Computed values

At the r2SCAN+rVV10 level, the reaction Sr-O + HF → Sr-F + H-O of one molecule with one Sr-O bond in SrTiO3 with an amorphous structure (at one 2.66 Å bond picked for a low transition state, with the attacked Sr bonded to 7 O, and the leaving O to 1 Ti and 3 Sr at angles of 81°, 107° and 136° to the bond, in the product) (remark: a learned potential made the glass; other bonds change too; the molecule falls apart with no barrier; the attacked bond doesn't fully break) shows a Bader charge of the attacked Sr of 1.60 e, a Bader charge of the leaving O of -1.36 e, a Bader charge of the molecule's F of -0.85 e and a Bader charge of the transferred H of 0.65 e.